The (2-15) surface of Ti7C6 [P-1] was studied in r2SCAN, where its specific surface energy equals 1.99 J m-2.